Calculations on Mg2CdZnSe2S2 [C2] with HSE06 (remark: doubtful: it includes the strain energy of another functional's geometry) yield a mixing energy relative to Mg2CdZnSe4 and Mg2CdZnS4 in the I-42m structure of 4.091 meV atom⁻¹.